At the PBE+D3(BJ) level, LiAlS2 (R3m) shows a volume of 19.1 Å³ per atom.
According to MACE-MPA-0+D3(BJ) (machine-learned potential), ordered In$_{0.25}$Ga$_{0.75}$P$_{0.25}$As$_{0.75}$ (No. 6) (-1.5% [010] uniaxial strain) has a volume of 23.5 Å³ per atom.
According to DFT-r2SCAN, ordered Pd$_2$Ge$_{0.5}$Sn$_{0.5}$ (No. 187) (P = 7.5 GPa) has a lattice constant a of 4.377 Å, a lattice constant c of 5.526 Å, a density of 11.18 g/cm³, a mean distance to the nearest neighbour of 2.594 Å and a mean distance from the Pd site to its first shell of neighbours of 2.819 Å.
At the DFT (LDA) level, ordered Sc$_{0.5}$Al$_{0.25}$Ga$_{0.25}$N (No. 8) shows a mean electron effective mass of 0.39 electron masses.
According to PBE+D3(BJ), cubic perovskite AlLaO$_3$ (biaxially strained by +4.5% in the (111) plane, cell otherwise fixed) has a hole mass (harmonic mean over directions) of 0.966 m_e, an energy relative to the unstrained cell of 61.41 meV/atom and a mean in-plane stress, positive in tension of 18.39 GPa.
At the DFT-r2SCAN level, ordered Co$_2$Hf$_{0.5}$Zr$_{0.5}$Si$_2$ (No. 12) (+2% (010) biaxial strain) shows a volume of 13.5 Å³ per atom.
According to PET-OMAD-S (machine-learned potential), ordered Si$_{0.125}$Ge$_{0.875}$ (No. 156) has a lowest optical phonon at the zone centre (negative if imaginary) of 49.46 cm⁻¹.
At the DFT-PBE level, ordered Sc$_{0.8}$In$_{0.2}$N (No. 87) shows a lattice constant a of 7.215 Å, a lattice constant c of 4.549 Å, a density of 5.114 g/cm³, a mean distance to the nearest neighbour of 2.215 Å, a shortest distance from Sc to its first shell of neighbours of 2.200 Å and a longest distance from Sc to its first shell of neighbours of 2.303 Å.